Formula, Symmetry, Case, Theory, Remark, Calculated Eg [eV], measured
(101)-oriented LaAgOSe surface, "P4/nmm, No. 129", 11.2 Å thin film, HSE06, -, 1.9, -
(101̄1)-oriented Pt₃Ag₂ surface, "R3̄m, No. 166", 9.6 Å thin film, HSE06, -, 0.0, -
(001)-oriented TaNb₂Si₆ surface, "C222, No. 21", 13.1 Å thin film, WC, -, 0.0, -
Zr2TiN, Immm, "(100) surface, 4.9 Å film", PBEsol, -, 0.0, -
(001)-oriented ZrCo₄Ge₆ surface, "I4̄2m, No. 121", 12.8 Å thin film, HSE06, -, 0.0, -
Y6GaAs2, P-62m, "(10-10) surface, 13.6 Å film", HISS, -, 0.0, -
(001)-oriented BaSrGe₃ surface, "Cmcm, No. 63", 4.2 Å thin film, HSE06, -, 0.0, -
ordered Cd₀.₇₅Hg₀.₂₅Te, "Amm2, No. 38", -, r²SCAN, -, 0.8, "Cd0.75Hg0.25Te (alloy, F-43m): optical gap 1.03 eV (film, electrodeposited, annealed at 300 C, optical absorption)"
Zr₃Ru₂Si₄, "C2/m, No. 12", -, PBEsol, -, 0.0, -
Pd8AuZn2, C2/m, "(001) surface, 17.8 Å film", HSE06, -, 0.0, -
HfSnO₄, "Cmmm, No. 65", -, vdW-DF2, -, 1.8, -
(010)-oriented Cs₂PdTe₂ surface, "Immm, No. 71", 12.3 Å thin film, HSE06, -, 0.7, -
SrB₂C₂, -, "(100)-oriented film, approximately 8 Å in thickness, {110}-oriented in the parent tetragonal frame, gallium in place of the outermost boron", HSE06, -, 0.0, -
(001)-oriented perovskite yttrium scandate surface, -, 5.4 Å thin film, HSE06, -, 4.7, YScO3 (amorphous): band gap 6.0 eV (film)
ScZrZn₂, "P4/mmm, No. 123", -, HSE06, -, 0.0, -
(110)-oriented Cs₂KRhCl₆ surface, "Fm3̄m, No. 225", 11.2 Å thin film, LDA, -, 1.2, -
Mn₂Fe₃Co₂, -, "(110)-oriented film, ~11 Å thick, indexed on the ordered crystal's axes, outermost Co replaced by Pt", HSE06, -, 0.0, -
SrAu3, R-3m, "(11-20) surface, 11.7 Å film", HSE06, -, 0.0, -
(110)-oriented TiRu₅Si₄ surface, "P4/mmm, No. 123", 8.3 Å thin film, HSE06, -, 0.0, -
TiTaB₃, "Cmcm, No. 63", -, HSE03, -, 0.0, -
(112̄0)-oriented ZnInAsTe surface, "R3m, No. 160", 8.6 Å thin film, HSEsol+SOC, -, 1.7, -
(001)-oriented Sr₂Pb surface, "Pnma, No. 62", 20.2 Å thin film, r2SCAN+SOC, -, 0.0, -
AgPd₇Al, "Imm2, No. 44", -, LAK, -, 0.0, -
Mn2Ag2AlS6, C2/m, "(010) surface, 10.1 Å film", HSEsol, doubtful, 0.5, -
(100)-oriented Ni₂MnGa surface, "I4/mmm, No. 139", 5.6 Å thin film, WC, -, 0.0, "bulk Ni2MnGa (phase not stated): band gap 0 eV (metallic, no gap)"
Ca₂Cu₃Al, "P6₃/mmc, No. 194", -, OFR2, -, 0.0, -
(110)-oriented Mg₄Sc₅Al surface, "P4/mmm, No. 123", 9.9 Å thin film, HISS, -, 0.0, -
(112̄0)-oriented HgZn₂S₃ surface, "R3m, No. 160", 3.9 Å thin film, PBEsol, -, 2.3, -
(010)-oriented TiAg₂Cu₃Al₄ surface, "Cm, No. 8", 4.1 Å thin film, HSE06, -, 0.0, -
Ga₆PSb₄As, "C2, No. 5", -, PBE0-1/3, -, 2.0, -
(110)-oriented Ti₈Ir₂Ga surface, "C2/m, No. 12", 8.2 Å thin film, PBEsol, -, 0.0, -
(112̄0)-oriented PdAuNiSn₂ surface, "P3m1, No. 156", 6.5 Å thin film, HSE06, -, 0.0, -